DFT results

Compound	Space group	System	Method	Remark	Result	experimental value
Cu3SrBa2O6	C2/m	-	rev-vdW-DF2	doubtful: the average over energy may be far from the value at the Fermi level itself, and can even change the other way	D(E) averaged from about 0.4 eV below to about 0.4 eV above EF 0.275 states/eV per atom	-
InTa3B	Pm-3m	-	DFT-PBEsol	-	frequency of the lowest Γ-point optical mode (negative values denote imaginary frequencies) 96.20 cm^-1	-
La2YAlO6	R-3	-	DFT-r2SCAN	-	formation energy from the elements -3.6 eV atom⁻¹	-
Li2TlI3	P-4m2	-	DFT-PBEsol	-	elastic stiffness constant C13 13.63 GPa; elastic stiffness constant C33 29.43 GPa; elastic stiffness constant C44 5.35 GPa; Poisson's ratio (Voigt–Reuss–Hill average) 0.354; polycrystalline longitudinal elastic wave velocity vl 2.281 km s⁻¹; transverse sound velocity vt of the polycrystalline aggregate 1.086 km s⁻¹	-
AlRbBr6	P1	-	mBEEF	doubtful	effective mass of electrons 2.35 m_0	-
MoHgInF6	P312	-	DFT-HSE06	doubtful: two programs disagree under PBEsol	ρ_calc 4.091 g/cm3; unit-cell parameter c 5.056 Å; mean bond length between the Hg site and its 6 nearest neighbours 3.143 Å	-
Ag4Si	Cmmm	on the lattice of Pd4Si	DFT-PBEsol	-	electron-phonon interaction constant lambda 0.276; mean free path le of conduction electrons at room temperature 16.15 nm	-
MgCuP	P63mc	-	TPSS	doubtful: it includes the strain energy of another functional's geometry	total energy with respect to the F-43m structure -35.90 meV atom⁻¹	-
TiAu4Ag	C2/m	on the lattice of HfAu4Ag	DFT-HSE06	-	D(E) averaged from about 0.2 eV below to about 0.2 eV above EF 0.485 states/eV per atom	-
HfGeO4	I41/amd	-	PET-OMAD-S (machine-learned potential)	-	bulk modulus 210 GPa	HfGeO4 (I41/a): bulk modulus = 242 GPa
CuCaO2	P4/mmm	+1.6% equibiaxial strain in (110)	WC	-	average volume per atom 12 Å³/atom	-
Cd2PbSSe2	P-3m1	-	DFT-HSE06	-	calculated smallest valence-to-conduction band gap at the same k-point 1.633 eV	-